MACE-MPA-0 (machine-learned potential) gives MgCdHg4O6 (space group P3m1) a formation energy of -0.83 eV per atom.
DFT (PBE) predicts that FeB-type HfSi (space group Pnma) (remark: doubtful: it includes the strain energy of another functional's geometry) has a formation energy of -0.84 eV per atom. Experiment gives HfSi (Pnma) a formation enthalpy of -34 kcal/mol (298 K, listed as formation energy).
SevenNet-0 (machine-learned potential) predicts that NaCl-type HfC has a formation energy of -1.00 eV per atom. In experiments on it, the formation enthalpy is -230.1 kJ/mol (298 K).
DFT (PBEsol) predicts that HfSnSi2O8 (space group Immm) has a formation energy of -2.61 eV per atom.